{"compound": "monoclinic HfO₂", "space_group": "P2₁/c, No. 14", "system": "In substituting for Hf adjacent to Nb substituting for Hf (In_{Hf}–Nb_{Hf}), charge +1, spin 1/2, about C1 symmetry, nucleus: Nb with 7 O at 1.88 to 2.26 Å, part of the defect, 3.75 Å from the atom with the most spin", "method": "DD-PBE0 on HSE06 geometries", "remark": "transition-metal guests' couplings missed their lab check", "⁹³Nb Fermi contact hyperfine coupling a_iso [MHz]": -0.62, "axial part (A∥ − A_iso)/2 of the niobium-93 hyperfine tensor [MHz]": 0.19}